## Pt4Ag, (101) film, about 10 Å thick ({531} on the underlying cubic axes), with Ni for the outermost Pt
BEEF-vdW results
density of states within about 0.2 eV of the Fermi level: 1.232 states/eV per atom
spin polarisation near the Fermi level: -21.30 %
largest spin moment on one atom: 0.833 μB

## Ga3RhY2, thin (10-10)-oriented layer, approximately 14 Å thick, indexed in the unit cell of the ordered structure
HSEsol results
density of states within about 0.2 eV of the Fermi level: 0.337 states/eV per atom

## hexagonal SnZrHf(10-10) surface (space group P-62m), 20.0 Å thin film
DFT-r2SCAN results
density of states within about 0.2 eV of the Fermi level: 0.680 states/eV per atom

## tetragonal InPd7Ge2(100) surface (space group I4/mmm), 4.0 Å thin film
DFT-PBEsol results
density of states within about 0.2 eV of the Fermi level: 0.548 states/eV per atom

## tetragonal NiPdCo2(100) surface (space group I-4m2), 7.3 Å thin film
DFT-HSE06 results
remark: doubtful: the cells may be in different spin or electronic states, so their differences needn't come from the stated change
density of states within about 0.2 eV of the Fermi level: 0.228 states/eV per atom
spin polarisation near the Fermi level: -26.20 %
largest spin moment on one atom: 2.416 μB

## tetragonal Al4CuCo3(110) surface (space group P4/mmm), 4.0 Å thin film
DFT-PBEsol results
density of states within about 0.2 eV of the Fermi level: 1.148 states/eV per atom

## HfPtPd2 (space group I4/mmm)
DFT-r2SCAN results
density of states within about 0.2 eV of the Fermi level: 0.355 states/eV per atom
mean Fermi velocity: 5.194 10⁵ m/s

## tetragonal AgZr2Hf(110) surface (space group P4/mmm), 11.1 Å thin film
SCAN+rVV10 results
remark: doubtful
density of states within about 0.2 eV of the Fermi level: 1.167 states/eV per atom

## trigonal Si3CGe2(11-20) surface (space group P3m1), 5.5 Å thin film
DFT (LDA) results
density of states within about 0.2 eV of the Fermi level: 0.399 states/eV per atom

## monoclinic ordered MoSe0.5Te1.5 (space group Pm), 2D slab, 2 monolayers
r2SCAN+rVV10+SOC results
density of states within about 0.2 eV of the Fermi level: 0.225 states/eV per atom

## Mg5LaY2 (space group I4/mmm), (100) surface, 5.3 Å film
HISS results
density of states within about 0.2 eV of the Fermi level: 0.725 states/eV per atom

## trigonal Pd2IrTe6(10-10) surface (space group P-31m), 18.5 Å thin film
DFT-PBEsol results
density of states within about 0.2 eV of the Fermi level: 0.533 states/eV per atom

## In3Au, thin (100)-oriented layer, about 10 Å thick, with tin in place of the outermost indium
DFT (LDA) results
density of states within about 0.2 eV of the Fermi level: 0.501 states/eV per atom

## tetragonal BiPd4Pt4(100) surface (space group I4/mmm), 8.5 Å thin film
rev-vdW-DF2 results
density of states within about 0.2 eV of the Fermi level: 1.198 states/eV per atom

## tetragonal Cu4NiRh(110) surface (space group P4/mmm), 3.6 Å thin film
DFT-PBEsol results
remark: doubtful
density of states within about 0.2 eV of the Fermi level: 1.091 states/eV per atom

## hexagonal Cu2NiCo (space group P-6m2)
DFT-r2SCAN results
density of states within about 0.2 eV of the Fermi level: 0.580 states/eV per atom
mean Fermi velocity: 4.482 10⁵ m/s
spin polarisation near the Fermi level: -40.29 %
largest spin moment on one atom: 1.918 μB